Q: What does GW (G₀W₀@PBE) give for sphalerite-type cadmium telluride (uniaxially strained by +1% along [111])?
A: The calculated smallest direct gap is 1.421 eV.
Measurements on unstrained CdTe (cubic, F-43m) find a band gap of 1.45 eV.